{"formula": "Cu5Rh", "sg": "Cmmm, no. 65", "xc": "r2SCAN", "lowest optical phonon frequency at Γ (imaginary shown as negative) [cm⁻¹]": 144.1}